Computed values

We ran PET-OMat-S (machine-learned potential) on PbMgSSe [No. 123] and found that its V/N is 24.6 Å³/atom.